Computed values

Within binary-encounter-Bethe (BEB) theory on G0W0 levels//ωB97X-D3(BJ), gaseous GeFI3 (name: fluorotriiodogermane) (remark: this method missed its lab check) is found to have a peak value of the total electron ionisation cross-section Q_ion of 19.6 Å².
Within binary-encounter-Bethe (BEB) theory on G0W0 levels//ωB97X-D3(BJ), gaseous Ti(allyl)Cl3 (name: (allyl)trichlorotitanium) (remark: not checked against measurements) is found to have a peak value of the total electron ionisation cross-section Q_ion of 21.7 Å² and an electron energy at the ionization cross section maximum of 70 eV.
Within binary-encounter-Bethe (BEB) theory on Hartree-Fock orbitals with an ωB97M-V threshold, gaseous AsS (name: arsenic monosulfide) (remark: this method missed its lab check) is found to have a peak value of the total electron ionisation cross-section Q_ion of 7.92 Å².
Within binary-encounter-Bethe (BEB) theory on Hartree-Fock orbitals with an ωB97M-V threshold, gaseous GeFI (name: fluoroiodogermylene) (remark: this method missed its lab check) is found to have a peak value of the total electron ionisation cross-section Q_ion of 9.22 Å².
gaseous AlF3(NCMe) (name: (acetonitrile)trifluoroaluminium) was studied in binary-encounter-Bethe (BEB) theory on G0W0 levels//ωB97X-D3(BJ) (remark: this method missed its lab check), where its peak value of the total electron ionisation cross-section Q_ion equals 11.5 Å².
gaseous In(SiH3)2 (name: bis(silyl)indium) was studied in binary-encounter-Bethe (BEB) theory on Hartree-Fock orbitals with an ωB97M-V threshold (remark: this method missed its lab check), where its peak value of the total electron ionisation cross-section Q_ion equals 13.7 Å².
gaseous Al(Me-amd) (name: (N,N'-dimethylacetamidinato)aluminium) was studied in binary-encounter-Bethe (BEB) theory on Hartree-Fock orbitals with an ωB97M-V threshold (remark: this method missed its lab check), where its peak value of the total electron ionisation cross-section Q_ion equals 17.3 Å².
Within binary-encounter-Bethe (BEB) theory on Hartree-Fock orbitals with an ωB97M-V threshold, gaseous SiMe3(nBu) (name: butyltrimethylsilane) (remark: this method missed its lab check) is found to have a peak value of the total electron ionisation cross-section Q_ion of 22.6 Å².